First-principles data

At the hybrid DFT (HSE06) level, Al-site Si (Si_Al) in intermetallic CoAl2 (P4/mmm) (1-in-16 replacement) shows a DOS near E_F (about ±0.4 eV) of 0.322 states/eV per atom.
At the r2SCAN+rVV10 level, Ni-site Br (Br_Ni) (site 2 of 2) in barium nickel oxide BaNi4O8 (R-3m) (1-in-8 replacement) shows a DOS near E_F (about ±0.4 eV) of 0.373 states/eV per atom, an electron spin polarization in an energy window around E_F of 35.50 %, a cell spin magnetic moment of 5.245 μ_B and a largest atomic spin magnetic moment of 1.648 μ_B.